Calculated properties

formula	space group	case	theory	remark	work function [eV]
HfTi3Mn2	P4/mmm	(101) surface, 8.6 Å film	DFT-r2SCAN	doubtful	3.72
(11-20)-oriented MgPt2Zn2Ga2 surface	R-3m	6.5 Å thick	DFT-PBEsol	-	4.45
(11-20)-oriented Mg5Zn surface	P-6m2	4.7 Å thick	DFT-PBEsol	-	3.65
(010)-oriented Y3Co2Sn3 surface	C2/m	6.5 Å thick	AM05	-	3.53
(11-20)-oriented Pt2CuZn surface	R-3m	5.5 Å thick	DFT-r2SCAN	-	4.72
Sc2InN	-	(10-10)-cut slab, thickness: approx. 14 Å, indexing: ordered cell, substitution: Ga for outermost In	DFT-PBEsol	-	3.24
Mg2InN	-	(11-20)-cut slab, thickness: approx. 8 Å, indexing: ordered cell, substitution: Al for outermost In	DFT-PBEsol	-	3.93
Sc6SiSe5	-	(010)-cut slab, approximately 12 Å thick, {110} in cubic notation, with iron replacing the outermost scandium	MS-PBEl	-	4.71
(100)-oriented Y4Ga2O surface	I4/mmm	6.7 Å thick	DFT (LDA)	-	3.04
(100)-oriented La2SbTe3 surface	P4/nmm	4.4 Å thick	DFT (LDA)	-	5.31
rock-salt ThC	Fm-3m	(001) surface, 10.6 Å film	DFT-PBEsol	-	2.91
(010)-oriented InBi surface	Pmmn	16.9 Å thick	DFT-HSE06	-	3.99
(110)-oriented Ti3Cu2Al4 surface	C2/m	11.2 Å thick	r²SCAN+rVV10	-	4.08
(110)-oriented TiTa2NbC4 surface	P4/mmm	6.6 Å thick	DFT-HSE06	-	3.42
(110)-oriented PtGe2 surface	Pnnm	12.7 Å thick	DFT-PBEsol	-	4.34
(010)-oriented NbW4Mo surface	Amm2	7.9 Å thick	DFT-r2SCAN	-	4.03
Ca2PtPd	Fm-3m	(110) surface, 4.9 Å film	DFT-HSE06	-	2.96
ScPtGaAl	-	(110)-cut slab, ~12 Å thick, indexed on the ordered crystal's axes	HSE12s	-	3.38
(110)-oriented W2MoCo3 surface	Pmm2	8.5 Å thick	DFT-HSE06	-	4.95
(100)-oriented Ba2Sc2Sb2P surface	I4/mmm	4.9 Å thick	r²SCAN+SOC	-	2.17
(0001)-oriented Co7Ni2 surface	P-31m	12.0 Å thick	DFT-PBEsol	-	5.24
(001)-oriented VW2Si6 surface	C222	6.4 Å thick	DFT-HSE06	-	4.31
W2SeTe3	Pm	sheet, 2 layers	r²SCAN+rVV10	doubtful	4.48
(10-11)-oriented MgPd3Au3 surface	P63/m	7.6 Å thick	r²SCAN+D3(BJ)-ATM	-	4.51
Al2Cu	-	(010)-cut slab, around 8 Å thick, {110} surface in the parent cubic setting	DFT-PBEsol	-	4.28
(110)-oriented V8Mo4Cr surface	C2/m	7.6 Å thick	r²SCAN+rVV10	-	4.00
(001)-oriented NbAu2 surface	I4/mmm	6.0 Å thick	rVV10+SOC	-	4.76
(100)-oriented Hf2WSi2 surface	P4/mbm	13.2 Å thick	DFT-PBEsol	-	4.16
(010)-oriented HfNb2MoC4 surface	C2/m	7.9 Å thick	DFT-HSE06	-	3.63
(010)-oriented HfPdSi surface	P21/m	5.8 Å thick	HSE12s	-	4.39
PtZn3	I4/mmm	(100) surface, 9.3 Å film	DFT (LDA)	-	4.78
Hf2CN	P4/nmm	(110) surface, 9.1 Å film	DFT-r2SCAN	doubtful	2.74